| Compound | Case | Method | Shortest center-to-ligand Si-Cl distance [Å] | Longest Si(center)–Cl(ligand) distance [Å] | d(Si–O) [Å] | d(Si–N) [Å] | Smallest Cl–Si–Cl bond angle [°] | Largest ∠Cl–Si–Cl [°] |
|---|---|---|---|---|---|---|---|---|
| gaseous SiCl3(dmae)⁺ | doublet, cation of: trichloro(2-dimethylaminoethoxy)silane | ωB97X-D3(BJ) | 2.005 | 2.032 | 1.640 | 4.074 | 109 | 113 |